Calculated properties

formula & space group & method & modulus of elasticity in shear [GPa] & E-modulus [GPa] \\
\hline
MnFeGa$_{2}$ & #123 & DFT (r2SCAN) & 65 & 165 \\
Ga$_{2}$Ge$_{4}$O$_{10}$(O$_{2}$) & #2 & r2SCAN+rVV10 & 36 & 88 \\
c-trihafnium tetranitride & - & r2SCAN+rVV10 & 130 & 329 \\
SmNiSi$_{3}$ & #65 & DFT (r2SCAN) & 93 & 224 \\
RaGe$_{7}$N$_{10}$ & #7 & DFT (r2SCAN) & 76 & 192 \\
HgGa$_{4}$Sb$_{4}$Te & #8 & r2SCAN+rVV10 & 29 & 73 \\
Fe2VAl & Fm-3m & DFT (r2SCAN) & 164 & 401 \\
La$_{2}$ZnNiO$_{6}$ & #148 & DFT (r2SCAN) & 61 & 164 \\